[HSE] interstitial H near the interface of nitrided SiO2 on 4H-SiC(11-20), 5.3 Å into the 4H-SiC from interface 2, bonded to 1 C + 1 Si at charge +1, bonded to 4 Si at charge -1 (remark: one site in one model; a metastable level; its depth differs with its charge; this method missed its lab check; includes rebonding): vertical level above valence band of 4H-SiC (charge 0 to -1) = 2.05 eV, relaxation energy after the vertical transition (charge 0 to -1) = 0.82 eV, vertical level above valence band of 4H-SiC (charge -1 to 0) = 0.57 eV, relaxation energy after the vertical transition (charge -1 to 0) = 0.66 eV, mass-weighted displacement ΔQ between the charge states (0/-1) = 4.1 amu^½ Å
[HSE] interstitial H defect in the near-interface region of an Al₂O₃/4H-SiC(0001) stack, 3.7 Å into the amorphous Al2O3 from interface 1, the Si face, (0001), of 4H-SiC against Al2O3, bonded to 1 O at charge +1, bonded to 2 Al at charge -1 (remark: one site in one model; a metastable level; its depth differs with its charge; this method missed its lab check; includes rebonding): vertical level above valence band of 4H-SiC (charge 0 to -1) = 2.91 eV, relaxation energy after the vertical transition (charge 0 to -1) = 2.46 eV, mass-weighted displacement ΔQ between the charge states (0/-1) = 4.1 amu^½ Å